Simulation summary

## Fe7Au in P4/mmm
r2SCAN meta-GGA results
calculated density: 9.68 g/cm^3
E_compound − E_competing phases: 31 meV atom⁻¹
cohesive energy: 4.48 eV/atom
density of states at the Fermi level: 0.63 per eV per atom

## BaBi4Hf4O18Rb6 in P2/m, no. 10
DFT (PBEsol) results
K0: 45 GPa

## Ba3NNb2O6 in I4/mmm, no. 139
r2SCAN meta-GGA results
remark: the magnetic order is undecided
net magnetic moment μ: 0.1 μB/atom

## Ce6UO15 in P3m1
r2SCAN meta-GGA results
calculated density: 7.36 g/cm^3
E_compound − E_competing phases: 35 meV atom⁻¹
cohesive energy: 6.86 eV/atom

## LuTe3 in P21/c, no. 14, (001) surface plane
r2SCAN+rVV10 results
WF: 6.1 eV

## BMoSn in Cmcm, no. 63
r2SCAN meta-GGA results
calculated density: 8.18 g/cm^3
E_compound − E_competing phases: 228 meV atom⁻¹
cohesive energy: 5.15 eV/atom
density of states at the Fermi level: 0.48 per eV per atom

## CsNaMnAs2O6 in Pc
r2SCAN+U results
formation enthalpy: -1.7 eV/atom

## B8FNSc6 in P3m1, no. 156
r2SCAN meta-GGA results
volume: 11 A^3/atom

## corundum-type Ti2O3 in R-3c
HSE06 hybrid DFT results
calculated Eg (direct): 1.85 eV
calculated density: 4.53 g/cm^3
E_compound − E_competing phases: 26 meV atom⁻¹
observed: density = 4.6 g/cm³ (trigonal)

## CaTh(PO4)2 in Pnma
r2SCAN meta-GGA results
K0: 91 GPa

## Zn16ReP7N24 in Cm
r2SCANh results
calculated band gap including spin-orbit coupling: 1.71 eV
E_compound − E_competing phases: 25 meV atom⁻¹

## AlCuZn in F-43m, no. 216, (210) surface plane
r2SCAN meta-GGA results
WF: 4.2 eV

## N2Ti3 in Cmcm, no. 63
r2SCAN meta-GGA results
net magnetic moment μ: 0.0 μB/atom

## SmCoAl in Pnma
r2SCAN meta-GGA results
remark: 4f moments left out
largest atomic magnetic moment: 0.96 Bohr magnetons
net magnetization: 0.00 T
abs((N_↑ − N_↓)/(N_↑ + N_↓)) at EF: 0.00 %
energy of the lowest non-ferromagnetic order relative to the ferromagnetic state: -18 meV per magnetic atom

## In2N4W in R-3, no. 148, (21-31) surface plane
r2SCAN meta-GGA results
IP: 5.5 eV

## As3BiO6 in P212121, no. 19
r2SCAN meta-GGA results
K0: 22 GPa

## Sb8Te3 in R-3m, (0001) surface
r2SCAN+D4 results
surface energy: 0.2 J/m^2

## Sr4Ti3GeO12 in P4/mmm, (111) surface
r2SCAN meta-GGA results
remark: may be polar
surface energy: 2.1 J/m^2

## B2CdMo2 in I-4m2, no. 119
r2SCAN meta-GGA results
net magnetic moment μ: 0.0 μB/atom

## Mo2SbTi in P4/nmm, no. 129
r2SCAN meta-GGA results
volume: 19 A^3/atom

## MoO32Sn11Ti4 in Fmmm, no. 69
r2SCANh results
volume: 12 A^3/atom

## AlC3Ru9Zr2 in Pmmm, no. 47
r2SCAN meta-GGA results
G-modulus: 163 GPa
elastic modulus (E): 409 GPa

## O4PaY in I41/amd, no. 141
r2SCAN meta-GGA results
calculated density: 8.26 g/cm^3
E_compound − E_competing phases: -156 meV atom⁻¹
cohesive energy: 7.64 eV/atom

## IrO6Sr3 in Fddd, no. 70
r2SCAN+rVV10 results
net magnetic moment μ: 0.0 μB/atom